1. (100) NbZnGa surface in P4/nmm, 9.2 Å slab: r²SCAN+SOC electron work function 4.42 eV
2. (10-10) Sc6AgTe2 surface in P-62m, 20.2 Å slab: HSE electron work function 3.62 eV
3. Mg4PdBi, (001) thin film, ca. 10 Å thick, in the ordered crystal's own setting, outermost Mg sites occupied by Cd: HSE electron work function 3.85 eV
4. (100) Ag4Cu3 surface in C2/m, 9.4 Å slab: GGA-PBEsol electron work function 4.51 eV
5. (010) Rh4NiZn surface in C2/m, 11.8 Å slab: GGA-PBEsol electron work function 4.43 eV
6. MoReSe4 in Pmmn, two-dimensional crystal, thickness of 4 layers: rev-vdW-DF2 electron work function 4.45 eV
7. (100) D022 MoNi3 surface, 5.3 Å slab: HISS electron work function 4.63 eV
8. Ga8Sn in I4/mmm, (110) surface, 18.4 Å film: GGA-PBEsol electron work function 4.20 eV
9. Ag5Cu3 in I4mm, (100) surface, 5.9 Å film: HSE electron work function 4.16 eV
10. (100) FeCo5Ni2 surface in I4/mmm, 6.9 Å slab: WC electron work function 4.29 eV
11. (110) CaScSe2 surface in P4/mmm, 8.4 Å slab: r²SCAN electron work function 2.50 eV
12. (100) AuAg4In surface in C2/m, 13.0 Å slab: r²SCAN+SOC electron work function 4.17 eV
13. MgHfAs2, (11-20) thin film, ca. 8 Å thick, in the ordered crystal's own setting, outermost As sites occupied by Bi: r²SCAN electron work function 4.20 eV
14. W5Mo7 in C2/m, (100) surface, 6.7 Å film: r²SCAN+SOC electron work function 4.86 eV
15. FeCo4, (0001) thin film, film thickness ~8 Å, {111}-oriented with respect to the parent cubic axes, Pt in place of the outermost Co: vdW-DF2 electron work function 5.32 eV
16. MgRuGa in I4mm, (110) surface, 11.2 Å film: MS1 electron work function 4.20 eV